Calculated properties

Task: estimate the DFT-HSE06 result for monoclinic Rh$_{2}$Co$_{3}$Ni (C2/m) (remark: doubtful).
Answer: volume per atom 13 Å3/atom

Task: estimate the HISS result for a (110)-oriented orthorhombic Sr$_{2}$ZnPAs surface (Cmc2$_{1}$) (4.1 Å film) (remark: doubtful: it includes the strain energy of another functional's geometry).
Answer: surface energy 0.7 J m⁻²

Q: What does HISS give for tetragonal CaSc$_{4}$Zn$_{5}$ (P4/mmm)?
A: The electronic DOS in a window of about ±0.2 eV centered on the Fermi energy is 0.458 states/eV per atom.

Q: What does PET-MAD-S 1.6 (machine-learned potential) give for the (001) surface of HfGe (Fm-3m) (10.7 Å film)?
A: The surface energy is 1.0 J m⁻².

Q: What does DFT-PBEsol give for a (11$\bar{2}$0)-oriented trigonal Rh$_{3}$NiGa$_{2}$ surface (P$\bar{3}$m1) (4.2 Å film)?
A: The spin polarisation in the vicinity of the Fermi level is -4.15 % and the max. atomic spin moment m$_{s}$ is 0.179 μB.

Q: What does PBEsol+DMFT give for a neutral vacancy on the O sublattice (V$_{\mathrm{O}}$) in orthorhombic Ti$_{3}$InO (Cmcm) (30-atom cell)?
A: The maximum dynamically screened moment of a d shell in the paramagnetic state is 0.304 μB and the largest instantaneous d-electron local moment is 1.669 μB.

Q: What does r2SCAN+SOC give for a (11$\bar{2}$0)-oriented rhombohedral BaMgCu$_{2}$ surface (R$\bar{3}$m) (9.0 Å film)?
A: The work function is 2.9 eV.

Q: What does DFT-PBEsol give for a (100)-oriented tetragonal LaPd$_{5}$Ag$_{2}$ surface (I4/mmm) (8.3 Å film) (remark: doubtful)?
A: The electronic DOS in a window of about ±0.2 eV centered on the Fermi energy is 0.365 states/eV per atom.

Q: What does PET-OMat-S (machine-learned potential) give for triclinic In$_{5}$SnSbAs$_{2}$Te (P1)?
A: The volume per atom is 34 Å3/atom.

Q: What does DFT-r2SCAN give for monoclinic Mg$_{2}$RuCoSb$_{2}$ (C2/c)?
A: The cell length a is 8.556 Å, the unit-cell parameter b is 12.37 Å and the lattice constant c is 5.997 Å.

Task: estimate the WC result for the (010) surface of WVO4 (Pbcn) (5.5 Å film) (remark: not the ground state; doubtful: it includes the strain energy of another functional's geometry).
Answer: surface energy 1.5 J m⁻²

Task: estimate the HSE12 result for substitutional Ga on the Mg site (Ga$_{\mathrm{Mg}}$) (site 1 of 4) in tetragonal Mg$_{9}$In$_{2}$Al (P4/mmm) (1 in 36).
Answer: electronic DOS in a window of about ±0.4 eV centered on the Fermi energy 0.335 states/eV per atom